First-principles data

Calculations on magnesium-site osmium in MgO (charge +2, spin 1, about D4h symmetry, nucleus: Mg with 6 O at 2.04 to 2.17 Å, 3.04 Å from the atom with the most spin, mean of 8 alike) with PBEsol on HSE06 geometries yield a CQ(²⁵Mg) of -2.43 MHz and a spin density integrated over the atom's Voronoi cell of 0.005 electrons.